monoclinic BiGaO$_{3}$ in C2/m by MACE-MPA-0 (machine-learned potential) → volume 15.0 Å³ per atom
cubic CaHg$_{3}$ in Pm$\bar{3}$m by PBE → density of states within about 0.2 eV of the Fermi level 0.481 states/eV per atom, mean Fermi velocity 8.383 10⁵ m/s